Simulation summary

compound, symmetry, system, method, result
tetragonal Fe2Be intermetallic, "I4/mcm, tetragonal", (001) surface, DFT (r2SCAN), E_surf 2.82 J/m2
ZnMn2Te4, Fd-3m, -, DFT (r2SCAN), ratio of the second-largest to the largest principal plasma energy 1; fraction of incident solar radiation absorbed by a flat surface 60 %; visible light transmittance of a film 10 nm thick 54 %; plasmonic figure of merit −ε′/ε″ at 532 nm 0.00; optical reflectivity at a wavelength of 532 nm 28 %; difference in %R between polarizations (λ = 532 nm) 0 points
monoclinic Cd3SbI2Cl, "Pm, monoclinic", -, r2SCAN+rVV10, D_calc 4.98 g/cm³; formation energy with respect to competing phases 55 meV/atom; E_coh 2.16 eV atom⁻¹
Co(SCN)2, C2/m, (001) surface, DFT (r2SCAN), valence band maximum below the vacuum level 5.90 eV